{"formula": "thermal ALD of Cu on Cu(111) from Cu(acac)2, then chd", "case": "doses: 10 Pa for 2 s then 100 Pa for 10 s, with 5 s purges, acac: acetylacetonate, chd: 1,3-cyclohexadiene", "xc": "a mean-field microkinetic model on r2SCAN+rVV10//rev-vdW-DF2 (worse than guessing on published processes)", "remark": "this model missed its lab check; the precursor already loosens a ligand as it lands; the model has no sink for the precursor's carbon, so any that stays limits growth; no growth of Cu, with solid C favoured; that may be false, as this functional puts deposition too far uphill; a gap in growth may be false, as a full layer can jam in the model", "net Cu growth per cycle (300 °C) [atoms/nm²]": 0.00}
{"formula": "monoclinic HfO2", "sg": "P21/c, no. 14", "case": "point defect Se_O, charge -1, spin 1/2, on the O site with 3 Hf at a mean 2.08 Å, about C1 symmetry, nucleus: Hf with 7 O at 2.04 to 2.26 Å, 6.71 Å from the atom with the most spin", "xc": "DFT-HSE06", "net spin on the atom (in its Voronoi cell) [electrons]": 0.002, "net d spin on the atom (in its PAW sphere) [electrons]": 0.002}
{"formula": "beta-SiC", "case": "O_C-C_Si associate, 3C phase, net charge +1, total spin 1/2, approximate point group C3v", "xc": "r2SCAN on HSE06 geometries", "net spin on all the C atoms [electrons]": 0.57, "net spin on all the O atoms [electrons]": 0.02, "net spin on all the Si atoms [electrons]": 0.41}
{"formula": "gas-phase protolysis TaH3Cp2 + HBr → TaH2Cp2Br + H2", "xc": "ωB97M-V//ωB97X-D3(BJ)", "remark": "this method missed its lab check on transition metals' reaction enthalpies", "reaction enthalpy at 298 K [kJ/mol]": -85.6, "Gibbs energy of reaction at 100 °C and 1 bar [kJ/mol]": -73.7, "Gibbs energy of reaction at 200 °C and 1 bar [kJ/mol]": -70.4, "Gibbs energy of reaction at 300 °C and 1 bar [kJ/mol]": -67.3, "Gibbs energy of reaction at 400 °C and 1 bar [kJ/mol]": -64.3}
{"formula": "amorphous-phase Ga2O3", "case": "O atom (bonded to 3 Ga at 1.84 to 2.14 Å), quenched, defect-free, sample ID 8", "xc": "HSE06 on r2SCAN geometries", "remark": "such values missed their lab check; a learned potential made the glass", "quadrupole coupling C_Q of ¹⁷O [MHz]": 4.96}
{"formula": "Ru(0001), with a quarter layer of O in hcp hollows (2×2)", "case": "Co atom (in C12H9Co2O6; bonded to 5 C, and to 2 Ru of the surface) of reacted dicobalt hexacarbonyl tert-butylacetylene (split into C12H9Co2O6 (on O and Ru) and H (on Ru)), coverage 0.57 per nm²", "xc": "PBEsol ΔSCF on r2SCAN+rVV10 geometries", "remark": "its lab check passed, but had no case like this; its calibration, in a metal, may not carry over; other products may be lower; less sure for a transition metal in a compound", "core-level Co 2p3/2 binding energy (from the Fermi level, calibrated to one measured line) [eV]": 779.34}
{"formula": "cristobalite-like GeSe2", "sg": "I-42d, no. 122", "case": "point defect Au_i", "xc": "r2SCAN+rVV10 with HSE06 band edges", "remark": "a lower state may be missing; a further charge may be stable", "highest stable charge [e]": 1, "lowest stable charge [e]": 0.00}
{"formula": "vanadium silicide (VSi2)", "sg": "P6222, no. 180", "case": "point defect F_i, most stable position, F coordination: 1 Si + 2 V", "xc": "DFT-r2SCAN", "Bader charge of F [e]": -0.97, "Bader volume of F [Å³]": 7.9}